DFT results

formula	space group	case	method	remark	result	measured
BO<sub>2</sub>N	-	two-dimensional (2D) nanosheet, uniaxially strained in-plane by +1%, normal to a shortest lattice vector, remaining dimensions unchanged	rev-vdW-DF2	doubtful	IP 7.80 eV	-
Mg4SnSiO8	P3m1	-	r2SCAN	-	formation enthalpy -2.68 eV atom⁻¹	-
PbMgCa<sub>2</sub>Ge<sub>2</sub>	P-4m2	P-4m2 ordering, 67% unlike pairs	r²SCAN+SOC	doubtful: it includes the strain energy of another functional's geometry	energy relative to the P-4m2 ordering with 100% unlike pairs 21.93 meV atom⁻¹	-
AlYN<sub>2</sub>	P4/mmm	-	r2SCAN	-	electron effective mass 0.13 m0	-
beta-SiC	-	-	PBE	-	unit-cell parameter a 4.379 angstrom; crystal density 3.171 g/cc; average nearest-neighbor distance 1.896 angstrom; distance from carbon to the closest atom in its first coordination shell 1.896 angstrom; maximum first-shell bond length around carbon 1.896 angstrom	a = 4.349 Å (β (cubic)), density 3.21 g/cm³ (β (3C), 293 K)
HfCr<sub>2</sub>CN<sub>2</sub>	I4/mmm	sheared by +2.25% between the [110] and [001] axes	PBE	not the ground state	DOS within ~0.2 eV of E<sub>F</sub> 0.578 states/eV per atom; DOS spin polarization near E<sub>F</sub> 63.29 %; maximum site-projected spin moment 2.547 μB; E(ε) − E(0) 2.126 meV atom⁻¹; tangential stress 2.954 GPa	-
TiZrBa<sub>2</sub>O<sub>6</sub>	P4/mmm	uniaxial strain ∥ [110]: +0.75%	PBEsol	-	E(ε) − E(0) 0.579 meV atom⁻¹; uniaxial stress (tension positive) 1.918 GPa	-
MoHf<sub>2</sub>NbC<sub>4</sub>	Cmm2	-	MACE-MPA-0 (machine-learned potential)	-	bulk modulus B<sub>0</sub> 276 GPa	-
SnS	-	two-dimensional (2D) nanosheet	HSE06	-	conduction band minimum below the vacuum level 2.86 eV	-
Bi2Te3	R-3m	-0.5% biaxial strain in the (0001) plane	PBE+D3(BJ)	-	lattice strain Δd/d<sub>0</sub> of the (0001) planes 0.555 %	-
Co<sub>3</sub>RuSi<sub>4</sub>	R3	(10-10) plane strained biaxially by +3%	PBEsol	doubtful	E(ε) − E(0) 24.15 meV atom⁻¹	-
Pd2As	Cmc21	-0.75% biaxial strain in the (001) plane	LDA	-	DOS within ~0.4 eV of E<sub>F</sub> 0.380 states/eV per atom	-
NbTaK<sub>2</sub>O<sub>6</sub>	Pmm2	sheared by +2.4% between the [001] and [100] axes	PBE	doubtful: the cells may differ in a second way, such as a distortion that only some of them made, so their differences needn't come from the stated change	electron effective mass 0.47 m0	-
InSe	I4/mcm	with the lattice vectors of InTe	PBEsol	-	average nearest-neighbor distance 2.861 angstrom; mean bond length between the Se site and its 2 nearest neighbours 2.642 angstrom	-
GeC2O6	C222	-	SevenNet-0 (machine-learned potential)	-	formation enthalpy -1.03 eV atom⁻¹	-
RuTiO<sub>4</sub>	P2<sub>1</sub>/c	(010) plane strained biaxially by +3%	PBEsol	-	net spin moment 0.07 Bohr magnetons per atom	-